Simulation summary

r2SCAN meta-GGA gives a Li atom occupying a Mo lattice site (Li_Mo) in tetragonal MoSi2 (molybdenum disilicide) [#139] (rich limits set by the pure elements or spontaneous vacancies, ignoring other compounds) (remark: not checked against measurements; may not be converged with the cell's size) an E_sol(Li), Mo-rich, μ_Li = E_bulk(Li) of 2.93 eV and an E_sol(Li), Si-rich, μ_Li = E_bulk(Li) of 1.52 eV.

r2SCAN+rVV10 on r2SCAN geometries gives an interstitial Na atom in amorphous hydrogenated silicon carbonitride, a-SiCN:H, containing 21 at.% H (charge +1, Fermi level at mid-gap, mean over cells' lowest sites) (remark: not checked against measurements; the glass is a bond-switching model; the guest binds to a flaw of the glass in some cells; the glass settled further in some cells) a solution energy referenced to bulk Na of -0.87 eV and an incorporation energy relative to an isolated Na atom of -2.00 eV.

r2SCAN meta-GGA gives interstitial La in amorphous Ta36Si14N50 (relaxed from the largest voids, mean over sites) (remark: not checked against measurements; a learned potential made the glass; the glass settled further at some sites) a solution energy referenced to bulk La of -1.49 eV.

r2SCAN meta-GGA gives interstitial Cu in amorphous ZnSnO3 (charge +1, Fermi level at mid-gap, mean over cells' lowest sites) (remark: not checked against measurements; a learned potential made the glass) a solution energy referenced to bulk Cu of -0.27 eV and an incorporation energy relative to an isolated Cu atom of -4.17 eV.

PBEsol on r2SCAN geometries predicts that interstitial Cu in amorphous Si2N2O (charge +1, Fermi level at mid-gap, mean over cells' lowest sites) (remark: not checked against measurements; a learned potential made the glass; the guest binds to a flaw of the glass in some cells) has a solution energy referenced to bulk Cu of 1.50 eV and an incorporation energy relative to an isolated Cu atom of -2.58 eV.

PBEsol on rescaled r2SCAN geometries gives F trapped at a vacancy of Cu in tetragonal CuAl2 (copper dialuminide) [#140] (F next to 2 Al, including the vacancy's formation, F taken from HF with release of H2, removed Cu referred to the pure element) (remark: not checked against measurements; a site further from the vacancy may bind it more) a solution energy E_sol excluding zero-point energy of 1.14 eV and a dissolution energy with r2SCAN zero-point correction of 1.08 eV.

r2SCAN meta-GGA predicts that W on Al's site in RuAl [Pm-3m] (remark: not checked against measurements) has a solution energy of W relative to bulk W and bulk Al of 0.27 eV.

PBE0-D3(BJ) on r2SCAN+rVV10 geometries predicts that one HCl molecule in amorphous SiOCN with 11 at.% H (Si40O40N18C10H14 model) (at one cell's lowest site, centred 2.79 Å from the nearest atom of the undisturbed glass, closest contact H to O 1.88 Å) (remark: not checked against measurements; the glass is a bond-switching model; for the intact gas, which may also react with the glass) has a solution energy (relative to the free gas, negative if bound) of -0.57 eV.